Calculated properties

* SnTi3O7 [P21/m]: DD-r2SCANH calculated maximum gap around the Fermi energy 2.800 eV, calculated energy gap between occupied and unoccupied states 2.800 eV
* LaNi2Ga, (10-10) film, about 11 Å thick (on the ordered crystal's own axes), with Lu for the outermost La: DFT-PBEsol work function Φ 3.96 eV
* Ca3Mg4 [P63/m], neutral Ca interstitial, 28-atom cell, Mg-rich: r2SCAN+D3(BJ)-ATM ΔEf 1.17 eV
* Sc3Ni7B2 [C2/m], neutral Ni vacancy (12-fold site), 36-atom simulation cell, with respect to the elemental phases: DFT (LDA) (remark: doubtful: it includes the strain energy of another functional's geometry) ΔEf 2.85 eV
* IrGe4 (001) [Ccce], 8.5 Å slab: DFT-HSE06 (remark: doubtful: it includes the strain energy of another functional's geometry) surface energy per unit area 1.24 J/m2
* Y2Mn3FeSi4 [P-4m2], Fe-site Ni, 1 in every 4 substituted: N12 DOS within ~0.4 eV of EF 0.678 states/eV per atom, spin polarisation in the vicinity of the Fermi level -13.26 %, total spin magnetic moment of the cell 25.34 Bohr magnetons, highest spin magnetic moment among all atomic sites 2.100 Bohr magnetons
* Sr3MgPd3 [Cmcm]: PET-MAD-S 1.6 (machine-learned potential) atomic volume 26.1 Å3/atom
* MgSn4ZnO6, neutral Sn vacancy (site 1 of 4) in a sheet, supercell of 36 atoms: HSE03 calculated maximum gap around the Fermi energy 1.621 eV, calculated energy gap between occupied and unoccupied states 1.318 eV, total spin magnetic moment of the cell 2 Bohr magnetons, highest spin magnetic moment among all atomic sites 0.115 Bohr magnetons